Simulation summary

Crystal  System  Method  Remark  ⟨σ_ion v⟩ for Maxwellian electrons at kT_e = 2 eV [m³/s]  ⟨σ_ion v⟩ for Maxwellian electrons at kT_e = 3 eV [m³/s]  ⟨σ_ion v⟩ for Maxwellian electrons at kT_e = 5 eV [m³/s]  ⟨σ_ion v⟩ for Maxwellian electrons at kT_e = 10 eV [m³/s]
gaseous WCl5(OtBu)  name: (tert-butoxo)pentachlorotungsten  binary-encounter-Bethe (BEB) theory on G0W0 levels//ωB97X-D3(BJ)  not checked against measurements  6.9e-16  6.4e-15  4.5e-14  2.4e-13
gaseous HfCp(OH)3  name: (cyclopentadienyl)trihydroxohafnium  binary-encounter-Bethe (BEB) theory on G0W0 levels//ωB97X-D3(BJ)  not checked against measurements  6.5e-16  4.9e-15  3.1e-14  1.6e-13
gaseous MnO2F  name: fluorodioxomanganese  binary-encounter-Bethe (BEB) theory on G0W0 levels//ωB97X-D3(BJ)  not checked against measurements; a ground state's spin is unsure  4.4e-17  5.7e-16  5.3e-15  3.6e-14
gaseous Se(vinyl)Cl  name: chloro(vinyl)selenium  binary-encounter-Bethe (BEB) theory on G0W0 levels//ωB97X-D3(BJ)  not checked against measurements  5e-16  3.5e-15  2.1e-14  9.9e-14
gaseous BMe3(thf)  name: trimethyl(tetrahydrofuran)boron  binary-encounter-Bethe (BEB) theory on G0W0 levels//ωB97X-D3(BJ)  not checked against measurements  4.7e-16  4.3e-15  3e-14  1.7e-13